Crystal  Method  Remark  Thermodynamic threshold (T = 0 K) [eV]
gas-phase ion-pair formation e⁻ + RuCpMe(CO) → RuCp(CO)⁺ + CH3⁻ + e⁻  ωB97M-V//ωB97X-D3(BJ)  not checked against measurements  8.83
gas-phase dissociative ionization e⁻ + RhMeF → RhF⁺ + CH3 + 2 e⁻  PBE0-D3(BJ)//ωB97X-D3(BJ)  not checked against measurements  11.27
reaction HfOBr(g) + e⁻ → HfO⁺(g) + Br(g) + 2e⁻  CCSD(T)//ωB97X-D3(BJ)  not checked against measurements  11.31
reaction RhCl₂(NH₂)(g) + e⁻ → RhCl(NH₂)⁺(g) + Cl(g) + 2e⁻  CCSD(T)//ωB97X-D3(BJ)  not checked against measurements; some of this molecule's thresholds have a large triples correction; a ground state's spin is unsure  11.65